Calculated properties

- α-quartz SiO2(0001) with 9.7 F per nm², after adsorbing 2.8 HF per nm², removal of one surface atom as H2O(g), 1.44 nm² cell: HSE06//r²SCAN+rVV10 (remark: not checked against measurements; a rebuilt layer, which a real surface needn't reach; an upper bound) energy of removal at the most favourable site found, using surface ligands where any are needed 0.55 eV
- OH/H-terminated GaN(10-10) (OH on every top Ga, H on every top N) with 4.1 HF nm⁻² adsorbed, removal of one surface atom as GaF3(g), surface unit cell of 0.99 nm²: HSE06//r²SCAN+rVV10 (remark: not checked against measurements; a rebuilt layer, which a real surface needn't reach; an upper bound) energy of removal at the most favourable site found, using surface ligands where any are needed 5.42 eV
- slab of Si0.5Ge0.5(100)-(2×1) with each dimer atom's dangling bond saturated by one Cl and a further 13.1 O atoms adsorbed per nm², removal of one surface atom as SiCl(g), surface unit cell of 1.23 nm²: rev-vdW-DF2//r²SCAN+rVV10 (remark: not checked against measurements; a rebuilt layer, which a real surface needn't reach; an upper bound; one random arrangement of the alloy) energy of removal at the most favourable site found, using surface ligands where any are needed 6.05 eV
- hydroxylated α-Al2O3(1-102), with 4.1 terminal OH and 4.1 bridging OH per nm², after adsorbing 3.3 HCl per nm², removal of one surface atom as AlCl3(g), surface unit cell of 1.22 nm²: HSE06//r²SCAN+rVV10 (remark: not checked against measurements; an upper bound; the starting surface has a lower form) energy of removal at the most favourable site found, using surface ligands where any are needed 5.04 eV
- 4H-SiC(000-1), with one H on each top C atom, after replacing 12.2 H per nm² by I, removal of one surface atom as SiI3(g), 0.98 nm² cell: r²SCAN+rVV10 (remark: not checked against measurements; a rebuilt layer, which a real surface needn't reach; an upper bound; on the hexagonally stacked one of this polytype's two terraces) energy of removal at the most favourable site found, using surface ligands where any are needed 4.38 eV
- Cl-exchanged Ge(100)-(2×1):H (one H per dimer atom) with 6.3 H per nm² converted to Cl, removal of one surface atom as GeCl4(g), surface unit cell of 1.28 nm²: RPBE//r²SCAN+rVV10 (remark: not checked against measurements; an upper bound) energy of removal at the most favourable site found, using surface ligands where any are needed 2.58 eV
- rearranged form of bare C54-TiSi2(001), after adsorbing 5.1 F per nm², removal of one surface atom as TiF(g), 1.57 nm² cell: RPBE//r²SCAN+rVV10 (remark: not checked against measurements; a rebuilt layer, which a real surface needn't reach; an upper bound) energy of removal at the most favourable site found, using surface ligands where any are needed 5.21 eV
- Br-covered Al(100) at a coverage of 0.8 Br atoms/nm², starting from the clean surface, removal of one surface atom as Al(g), surface unit cell of 1.27 nm²: rev-vdW-DF2//r²SCAN+rVV10 (remark: not checked against measurements; an upper bound) energy of removal at the most favourable site found, using surface ligands where any are needed 3.49 eV
- O-substituted NbN(100) (7.7 N per nm² replaced, starting from the bare surface), removal of one surface atom as NO(g), surface unit cell of 0.78 nm²: rev-vdW-DF2//r²SCAN+rVV10 (remark: not checked against measurements; a rebuilt layer, which a real surface needn't reach; an upper bound) energy of removal at the most favourable site found, using surface ligands where any are needed 8.98 eV
- initially bare Si(100), with buckled dimers (p(2×2)), after adsorbing 5.1 HCl per nm², removal of one surface atom as SiCl3(g), 1.18 nm² cell: rev-vdW-DF2//r²SCAN+rVV10 (remark: not checked against measurements; a rebuilt layer, which a real surface needn't reach; an upper bound) energy of removal at the most favourable site found, using surface ligands where any are needed 3.15 eV
- F-covered Cu(100) at a coverage of 15.8 F atoms/nm², starting from the clean surface, removal of one surface atom as CuF(g), surface unit cell of 1.01 nm²: rev-vdW-DF2//r²SCAN+rVV10 (remark: not checked against measurements; a rebuilt layer, which a real surface needn't reach; an upper bound) energy of removal at the most favourable site found, using surface ligands where any are needed 2.63 eV
- fluorinated MgO(111) surface, 13.1 bridge-bonded F per nm², carrying 4.4 adsorbed HF per nm², removal of one surface atom as MgF2(g), surface unit cell of 0.92 nm²: r²SCAN+rVV10 (remark: not checked against measurements; a rebuilt layer, which a real surface needn't reach; an upper bound) energy of removal at the most favourable site found, using surface ligands where any are needed 5.21 eV